| Crystal | Space group | System | Theory | Remark | Result |
|---|---|---|---|---|---|
| MoN2F4 | P-1 | - | rVV10 | - | formation enthalpy -1.7 eV/atom |
| rutile GeO2 | - | +5.4% shear strain between [001] and [100] | AM05 | - | minimum optical phonon frequency ω_min at the Γ point (imaginary modes negative) 99.38 cm^-1 |
| YFClI | R3m | - | SevenNet-l3i5+D3(BJ) (machine-learned potential) | - | bulk modulus 24 GPa |
| 2H delafossite CuGaO2 | - | - | DFT-PBEsol | - | polycrystalline shear modulus in the Voigt-Reuss-Hill approximation 62.00 GPa; Hill-averaged Young's modulus 165.6 GPa; E − E(R-3m) 0.05 meV per atom; Voigt-Reuss-Hill Poisson ratio ν_VRH 0.335; longitudinal wave speed c_L in a polycrystal 6.317 km/s |
| HfSnTe4 | I-4 | - | PET-OMAD-S (machine-learned potential) | - | bulk modulus 11 GPa |
| Mg6Hf2ZrIn3 | C2/m | - | MACE-MPA-0 (machine-learned potential) | without LO-TO splitting | highest phonon wavenumber at q = 0 (without LO–TO splitting) 249 cm^-1 |
| In2Al3P2Sb3 | R3m | - | DFT (LDA) | - | formation enthalpy -0.2 eV/atom |
| In3B2As5 | Imm2 | - | r2SCANh | - | calculated bandgap energy 0.7 eV |
| PtRh3 | P4/mmm | - | DFT-PBEsol | - | density of electronic states g(E) within roughly 0.2 eV on either side of the Fermi level 1.342 states/eV per atom; mean Fermi velocity ⟨v_F⟩ 4.139 10⁵ m/s; direction-averaged ω_p 8.197 eV; basal-plane Drude plasma energy ħω_p 8.499 eV; ω_p ∥ c 7.556 eV; (ρλ)_avg over directions 4.146 10⁻¹⁶ Ω m² |
| Cu2HgCl3I | P1 | - | DFT-HSE06 | - | calculated bandgap energy 1.8 eV |
| Ta2WRu | F-43m | - | PET-OMAD-S (machine-learned potential) | - | average volume per atom 16 Å^3/atom |
| Li2MgPbSe3S | P1 | - | DFT (LDA) | - | formation enthalpy -0.9 eV/atom |
| Ca2MgAg | Cmmm | - | PET-OMAD-S (machine-learned potential) | - | average volume per atom 27 Å^3/atom |
| PdAu2In | P4/mmm | - | optB86b-vdW | - | formation enthalpy -0.3 eV/atom |
| AsTe2 | C2/m | - | DFT-PBEsol | - | minimum optical phonon frequency ω_min at the Γ point (imaginary modes negative) 43.37 cm^-1 |
| Mg2Pd3As | R-3m | - | rev-vdW-DF2 | - | average volume per atom 17 Å^3/atom |